We ran DFT-r2SCAN on Zn substituting for In (site 1 of 8) in In4P3As [Pm] (1 in 16) and found that its length of lattice vector a is 7.267 Å, its b-axis length is 4.153 Å, its cell length c is 13.78 Å, its average distance from the dopant site to its 4 nearest neighbors is 2.445 Å and its volumetric strain based on volume per atom is -1.606 %.

We ran r²SCAN+rVV10 on a neutral Se vacancy in CaAl2S2Se2 [Cccm] (56-atom cell, from the pure elements) and found that its E_form is 3.7 eV.

When a (11-20) film of MgHgI2 (about 8 Å thick (on the ordered crystal's own axes), with Cl for the outermost I) is calculated with r²SCAN+D3(BJ), the valence band maximum below the vacuum level is 5.4 eV.

We ran DFT-PBEsol on Mg_{Sc} (site 2 of 2) in monoclinic Al2N3Sc [Cm] (on 1 of 6 sublattice sites) and found that its energy of substitution is 3.5 eV.

We ran DFT-PBEsol on neutral Vac_{Sr} (16-fold site) in monoclinic Ag2Au9Sr3 [C2/m] (28-site supercell) and found that its average outward relaxation of the first-neighbor shell around the defect is -0.026 Å and its largest host-atom relaxation distance is 0.154 Å.

When a neutral Pd vacancy (site 3 of 3) in RhPd3Ge4 [Pm] (32-atom cell, from the pure elements) is calculated with DFT-r2SCAN, the E_form is 1.8 eV.

When triclinic Cu3NiO14V4 [P1] is calculated with HSEsol, the magnetic moment is 0.2 Bohr magnetons per atom.

We ran DFT-r2SCAN on rhombohedral Bi2Mg3(0001) surface [R-3c] (17.2 Å thick film) and found that its mean nearest-neighbour (NN) spacing is 2.881 Å, its separation of the film's two opposite outermost atomic planes is 17.43 Å and its shortest nearest-neighbor distance is 2.784 Å.